Computed values

1. TaW<sub>3</sub> (P2/m): rMS-RPBEl atomic volume 16.2 Å³ per atom
2. TiMo<sub>2</sub>Pt (Ama2): GGA-PBEsol Debye temperature (elastic) 396.1 K